Computed values

compound, symmetry, case, measured, functional, result
cubic TlO4Cl, F-43m, -, -, GW (G₀W₀@PBE), computed lowest direct band-gap energy E_dir 7.050 eV
trigonal ordered Hf0.5Ti0.5S2, P-3m1, (0001) in-plane biaxial strain of +1%, -, r2SCAN+D3(BJ), min. optical phonon freq. at Γ (imag. as negative) 30.75 cm⁻¹
cubic BaTiO3, Pm-3m, uniaxial [111] strain of +1%, "unstrained BaTiO3 (Pm-3m): band gap = 3.41 eV (thermal gap from high-temperature equilibrium conductivity (above 600 C), conductivity minimum vs PO2)", r2SCANh, computed lowest direct band-gap energy E_dir 2.916 eV
BiSc3Se2Te4, -, nanosheet, -, DFT (PBE), computed E_gap 0.7 eV